CrTeI (P2_1/m) / r2SCAN+rVV10 / formation energy: -0.5 eV per atom
Fe3Al2 (I4_1/amd) / r2SCAN / formation energy: -0.2 eV per atom
LuCuO3 (Pna21) / r2SCAN+U / formation energy: -2.3 eV per atom
BaO (Amm2) / r2SCAN / formation energy: -2.4 eV per atom [measured: BaO (Fm-3m): formation enthalpy -548 kJ/mol (298.15 K)]
CoScZrO5 (Pbca) / r2SCAN+U / formation energy: -3.0 eV per atom
BiFeInTe4 (P-1) / r2SCAN+rVV10 / formation energy: -0.2 eV per atom
KClO3 (P-6) / r2SCAN / formation energy: -0.8 eV per atom [measured: KClO3 (monoclinic, P21/m): formation enthalpy -93.5 kcal/mol (298 K)]
Cm4CN (P4_122) / r2SCAN+rVV10 / formation energy: -0.6 eV per atom